Calculated properties

DFT-r2SCAN gives CaLa2O4 [Pnma, No. 62] an average volume per atom of 15.8 A^3/atom. DFT-r2SCAN predicts that Pt3Sb [I4/mmm, No. 139] has an average volume per atom of 16.8 A^3/atom.